Calculated properties

SnMg₂GeP₄ (I4̄) by r2SCAN meta-GGA → C13 55.02 GPa, C33 87.95 GPa, C44 45.93 GPa, VRH Poisson's ratio 0.292, isotropic aggregate V_P 5.867 km s⁻¹, v_t (polycrystal) 3.178 km s⁻¹
CoHgS₂ (R3̄m) by r2SCAN meta-GGA → C13 38.46 GPa, C33 97.74 GPa, C44 8.69 GPa, VRH Poisson's ratio 0.363, isotropic aggregate V_P 3.634 km s⁻¹, v_t (polycrystal) 1.684 km s⁻¹
Al₄NiCoIr₂ (P4mm) by GGA-PBEsol → C13 170.9 GPa, C33 276.4 GPa, C44 136.3 GPa, largest on-site spin moment 0.473 μ_B, VRH Poisson's ratio 0.284, isotropic aggregate V_P 5.908 km s⁻¹
B₂SbAs (P4̄m2) by r2SCAN meta-GGA → C13 62.88 GPa, C33 238.5 GPa, C44 125.0 GPa, VRH Poisson's ratio 0.154, empirically predicted hardness H_V 16.30 GPa, isotropic aggregate V_P 6.803 km s⁻¹
Pt₃Mo (R3̄m) by HISS → C13 168.3 GPa, C33 473.6 GPa, C44 70.83 GPa, VRH Poisson's ratio 0.383, isotropic aggregate V_P 4.532 km s⁻¹, v_t (polycrystal) 1.972 km s⁻¹
molybdenum monocarbide (P6̄m2), with the lattice vectors of VC by r2SCAN meta-GGA → C13 327.9 GPa, C33 1327 GPa, C44 365.3 GPa, VRH Poisson's ratio 0.256, isotropic aggregate V_P 10.17 km s⁻¹, v_t (polycrystal) 5.823 km s⁻¹; vs lab value: unstrained MoC (hexagonal): Poisson's ratio = 0.204
VAs2 (I4/mmm) by r2SCAN meta-GGA → C13 97.28 GPa, C33 123.9 GPa, C44 56.54 GPa, VRH Poisson's ratio 0.282, isotropic aggregate V_P 5.299 km s⁻¹, v_t (polycrystal) 2.921 km s⁻¹
InAlS3 (R3c) by GGA-PBEsol → C13 51.88 GPa, C33 137.4 GPa, C44 34.04 GPa, VRH Poisson's ratio 0.306, isotropic aggregate V_P 5.847 km s⁻¹, v_t (polycrystal) 3.091 km s⁻¹
TlKBr₂ (R3̄m) by DFT-LDA → C13 21.71 GPa, C33 29.55 GPa, C44 18.55 GPa, VRH Poisson's ratio 0.336, isotropic aggregate V_P 2.640 km s⁻¹, v_t (polycrystal) 1.312 km s⁻¹
CdPbTe2 (P4/mmm) by r2SCAN meta-GGA → C13 17.21 GPa, C33 104.2 GPa, C44 15.70 GPa, VRH Poisson's ratio 0.283, isotropic aggregate V_P 3.176 km s⁻¹, v_t (polycrystal) 1.747 km s⁻¹
TaMoN2 (P-6m2) by GGA-PBEsol → C13 218.7 GPa, C33 770.1 GPa, C44 160.3 GPa, VRH Poisson's ratio 0.268, isotropic aggregate V_P 7.165 km s⁻¹, v_t (polycrystal) 4.032 km s⁻¹
AlB2-type vanadium diboride (P6/mmm) by r2SCAN meta-GGA → C13 125.0 GPa, C33 512.8 GPa, C44 235.1 GPa, VRH Poisson's ratio 0.164, isotropic aggregate V_P 11.10 km s⁻¹, v_t (polycrystal) 7.034 km s⁻¹
CdTiMg₂ (P4/mmm) by r2SCAN meta-GGA → C13 51.03 GPa, C33 93.96 GPa, C44 57.03 GPa, VRH Poisson's ratio 0.325
CuCsSe (P6₃/mmc) by GGA-PBEsol → C13 15.19 GPa, C33 60.65 GPa, C44 16.89 GPa, median optical transition energy 3.841 eV, VRH Poisson's ratio 0.258, isotropic aggregate V_P 3.527 km s⁻¹
SrScS2 (R-3m), on the lattice of CaScS2 by HSE06 hybrid DFT → C13 84.24 GPa, C33 171.1 GPa, C44 91.51 GPa, VRH Poisson's ratio 0.263, isotropic aggregate V_P 6.783 km s⁻¹, v_t (polycrystal) 3.849 km s⁻¹
Fe9Co2Pd (P4/mmm) by r2SCAN meta-GGA → C13 143.9 GPa, C33 277.9 GPa, C44 122.4 GPa, largest on-site spin moment 3.033 μ_B, orbital moment m_orb of the most strongly magnetic element 0.053 μ_B, VRH Poisson's ratio 0.288
GaFeTi (I4mm), with the lattice vectors of VFeGa by r2SCAN meta-GGA → C13 208.8 GPa, C33 268.9 GPa, C44 96.06 GPa, VRH Poisson's ratio 0.342, isotropic aggregate V_P 6.670 km s⁻¹, v_t (polycrystal) 3.265 km s⁻¹
Co4Cu3 (I4/mmm), on the lattice of Co4Pt3 by r2SCAN meta-GGA → C13 70.86 GPa, C33 103.8 GPa, C44 77.33 GPa, largest on-site spin moment 1.991 μ_B, VRH Poisson's ratio 0.264, isotropic aggregate V_P 4.285 km s⁻¹
PbMoHf₂ (P4/mmm) by r2SCAN meta-GGA → C13 107.1 GPa, C33 150.8 GPa, C44 66.27 GPa, VRH Poisson's ratio 0.335, isotropic aggregate V_P 3.852 km s⁻¹, v_t (polycrystal) 1.918 km s⁻¹
USiS (P4/nmm) by GGA-PBEsol → C13 37.15 GPa, C33 180.5 GPa, C44 75.66 GPa, largest on-site spin moment 1.367 μ_B, VRH Poisson's ratio 0.210, isotropic aggregate V_P 4.964 km s⁻¹
Rh₇Fe (I4/mmm) by GGA-PBEsol → C13 193.2 GPa, C33 422.0 GPa, C44 194.3 GPa, largest on-site spin moment 2.803 μ_B, VRH Poisson's ratio 0.259, isotropic aggregate V_P 6.288 km s⁻¹
ZnCsP (P6̄m2) by GGA-PBEsol → C13 9.77 GPa, C33 63.08 GPa, C44 15.45 GPa, VRH Poisson's ratio 0.232, isotropic aggregate V_P 3.940 km s⁻¹, v_t (polycrystal) 2.327 km s⁻¹
B5PAs3Sb (R3m) by GGA-PBEsol → C13 42.47 GPa, C33 331.8 GPa, C44 107.7 GPa, VRH Poisson's ratio 0.160, empirically predicted hardness H_V 17.98 GPa, isotropic aggregate V_P 7.600 km s⁻¹
FeLuNS (P4/mmm) by r2SCAN meta-GGA (remark: not the ground state) → C13 58.07 GPa, C33 197.3 GPa, largest on-site spin moment 3.487 μ_B